Calculated properties

| Formula | Space group | Functional | Result |
|---|---|---|---|
| Gd6RuBi2 | P-62m | r2SCAN | largest site-resolved magnetic moment 7.52 μB; saturation magnetization 2.16 T; min(E_non-FM) − E_FM 41 meV per magnetic atom |
| Sr2Cu3O5 | Cmmm | r2SCAN+U | theoretical Kane energy parameter of the lowest vertical band-to-band transition 0.22 eV; theoretical absorption onset offset E_onset − E_g 0.40 eV; Δn at 589 nm 1.956; index of refraction at 589 nm 3.14 |
| Au3TiTe4 | P2/m | r2SCAN+rVV10 | density 9.09 g cm⁻³; ΔE vs. competing phases 159 meV/atom; cohesive energy 3.45 eV atom⁻¹; electronic density of states at the Fermi level N(E_F) 0.58 per eV per atom |
| V5O12 | P2_1/c | HSE06, on the structure from r2SCAN+U, of the electrons alone, at long wavelengths | optical birefringence 0.133; refractive index n 2.241 |